Q: What does CCSD(T) at the basis limit give for the insertion of CHCl into the H3C–GeH3 bond?
A: The insertion activation energy ΔE‡ is 39.86 kJ/mol, the ΔE_rxn is -352.36 kJ/mol and the S–T gap of the attacking species is 30.59 kJ/mol.

Task: estimate the ωB97M-V (Psi4, def2-TZVPD) result for the insertion of Si(OH)2 into H3Si-SiH3.
Answer: insertion activation energy ΔE‡ 124.45 kJ/mol, ΔE_rxn -91.04 kJ/mol and S–T gap of the attacking species 302.26 kJ/mol